Within HSE06, Zn substituting for Si near the a-SiO2/a-InGaZnO4 interface (a-SiO2 side, 2.1 Å from interface 2, site with 4 O nearest neighbors) (remark: one site in one model; includes a wider rearrangement of the stack; involves a charge at which the stack's own anions bond to each other; not converged with the cell's size; this method missed its lab check) is found to have a (0/-2) charge transition level above the a-InGaZnO4 VBM of 1.87 eV, an energy from the 0/-2 transition level up to the amorphous InGaZnO4 CBM of 0.75 eV, a (0/-2) charge transition level above the a-SiO2 VBM of 2.89 eV and an energy from the 0/-2 transition level up to the amorphous SiO2 CBM of 4.59 eV. Within r2SCAN, O_i point defect near the interface of a-HfO2 on a-InGaZnO4 (interface 2, 0.7 Å into a-InGaZnO4, bonds to 1 Hf + 1 In + 1 O (q = +1) and to 2 Hf + 1 In (q = -2)) (remark: one site in one model; one charge is only metastable; the glass itself may hold the carrier; the same calculation in HSE06 missed its lab check) is found to have a (0/-1) charge transition level above the a-InGaZnO4 VBM of 1.77 eV. Si substituting for Ga near the a-Al2O3/a-InGaZnO4 interface (a-InGaZnO4 side, 0.3 Å from interface 2, site with 5 O nearest neighbors) was studied in TASK (remark: one site in one model; a metastable level in HSE06; the glass itself may hold the carrier; involves a charge at which the stack's own anions bond to each other; not converged with the cell's size; an unsure charge correction; the same calculation in HSE06 missed its lab check), where its (+3/+2) charge transition level above the a-InGaZnO4 VBM equals 0.11 eV.